Calculated properties

Compound	Symmetry	System	Theory	Remark	Calculated band gap [eV]
rhombohedral Ag3TeSe3F	No. 160	-	SCAN	-	0.74
monoclinic Hg4Zn2Se3S3	No. 8	-	optPBE-vdW	-	0.00
Cs2TlVF6	-	(110)-oriented film, about 13 Å thick	HSE06 hybrid DFT	doubtful	2.49
hexagonal FeCoSi(10-10)	No. 189	5.1 Å film	r2SCAN meta-GGA	-	0.00
tetragonal TiNbGe	No. 129	-	HSE06 hybrid DFT	-	0.00
monoclinic Ti2Pt2S5O3	No. 8	-	HSE06 hybrid DFT	-	0.00
tetragonal Pt8Ga(1 1 0)	No. 139	11.7 Å film	DFT (PBEsol)	-	0.00
tetragonal EuZn2Sn2(1 0 0)	No. 129	6.8 Å film	HISS	-	0.00
rhombohedral CaIrGaAl(11-20)	No. 160	4.3 Å film	vdW-DF-cx	-	0.00
tetragonal NiAu4Ag(1 1 0)	No. 123	8.1 Å film	r2SCAN meta-GGA	-	0.00
monoclinic Mo4S2Te3Se3	No. 6	-	r2SCAN+rVV10	-	0.69
rhombohedral MgBi2Te4	No. 166	two-dimensional (2D) nanosheet, 2 layers	rVV10	-	0.65